crystal	system	functional	remark	result
H-occupied O vacancy in amorphous In-Al oxide with In:Al = 2:1	sample of 6 electron-trapping sites, Fermi energy at the conduction band edge	HISS	a learned potential made the glass; not checked against measurements	percentage of sites with q = +1 as the lowest-energy charge state 83 %; percentage of sites with q = -1 as the lowest-energy charge state 17 %
one H atom captured in an O vacancy in a-GaSnZnO_x (Ga:Sn:Zn = 1:2:4)	sample of 6 electron-trapping sites, Fermi energy at the conduction band edge	HSE06 (relaxed in HSE06)	a learned potential made the glass; not checked against measurements	percentage of sites with q = +1 as the lowest-energy charge state 100 %